Simulation summary

Calculations on germanium incorporated on the indium sublattice (Ge(In)) in indium nitride in F4̄3m, cubic (substituted fraction x = 1/16) with PBEsol+D3(BJ) (remark: doubtful: it includes the strain energy of another functional's geometry) yield a substitution energy of -0.4 eV.
Calculations on zirconium incorporated on the titanium sublattice (Zr(Ti)) in TiNbH₄ in R3̄m, rhombohedral (substituted fraction x = 1/4) with GGA-PBEsol yield a substitution energy of -0.1 eV.
With PET-OMat-S (machine-learned potential), we obtain for zirconium incorporated on the hafnium sublattice (Zr(Hf)) in hafnium germanate in I4₁/a, tetragonal (substituted fraction x = 1/4) a substitution energy of 0.3 eV.
Calculations on Zr substituting for Y (site 2 of 2) in LaY2ScO6 in R3 (1 in 6) with MACE-MPA-0 (machine-learned potential) yield a substitution energy of 0.5 eV.
Calculations on gallium incorporated on the antimony sublattice (Ga(Sb)) in pyrite-type platinum diantimonide (substituted fraction x = 1/32) with PET-MAD-S 1.6 (machine-learned potential) yield a substitution energy of 0.3 eV.
Calculations on chlorine incorporated on the oxygen sublattice (Cl(O)) in scheelite-type PWO (substituted fraction x = 1/16) with revPBE (remark: doubtful: it includes the strain energy of another functional's geometry) yield a substitution energy of 2.9 eV.
Calculations on Sr substituting for Ba (13-fold site) in Ba3Sc2S6 in Fmmm (1 in 9) with GGA-PBE (remark: doubtful: it includes the strain energy of another functional's geometry) yield a substitution energy of 0.4 eV.
With GGA-PBEsol, we obtain for tin incorporated on the titanium sublattice (Sn(Ti)) in Hf₂ZrTiN₄ in P2/m, monoclinic (substituted fraction x = 1/4) (remark: doubtful: it includes the strain energy of another functional's geometry) a substitution energy of 6.6 eV.
With PW91, we obtain for nitrogen incorporated on the oxygen sublattice (N(O)) (site 2 of 6) in Hf₂ZrTiO₈ in Pmm2, orthorhombic (substituted fraction x = 1/16) a substitution energy of 4.9 eV.
Calculations on antimony incorporated on the tellurium sublattice (Sb(Te)) (site 1 of 4) in SnGe₄SeTe₄ in Cm, monoclinic (substituted fraction x = 1/12) with GGA-PBEsol yield a substitution energy of 0.6 eV.
With r²SCAN, we obtain for nitrogen incorporated on the carbon sublattice (N(C)) in Si₅C in I4̄m2, tetragonal (substituted fraction x = 1/5) a substitution energy of -0.2 eV.
Calculations on nitrogen incorporated on the oxygen sublattice (N(O)) in cupric oxide in P6₃mc, hexagonal (substituted fraction x = 1/18) with MACE-MPA-0 (machine-learned potential) (remark: doubtful: it relaxed to a cell whose proportions differ from the given one's by over 8%) yield a substitution energy of 2.8 eV.
Calculations on scandium incorporated on the titanium sublattice (Sc(Ti)) in zirconium titanate in I4̄m2, tetragonal (-1% biaxial strain in the (001) plane, 1/5 doping) with LDA yield a substitution energy of 1.5 eV.
With PET-MAD-S 1.6 (machine-learned potential), we obtain for antimony incorporated on the arsenic sublattice (Sb(As)) (site 1 of 5) in Ga₃Al₂As₅ in R3m, rhombohedral (substituted fraction x = 1/20) a substitution energy of 0.7 eV.
With r²SCAN, we obtain for boron incorporated on the carbon sublattice (B(C)) in wurtzite silicon carbide (+1.5% biaxial strain in the (0001) plane, 1/18 doping) (remark: doubtful: it includes the strain energy of another functional's geometry) a substitution energy of 2.4 eV.
Calculations on barium incorporated on the strontium sublattice (Ba(Sr)) in tausonite (STO) (substituted fraction x = 1/8) with SevenNet-0 (machine-learned potential) yield a substitution energy of 0.3 eV.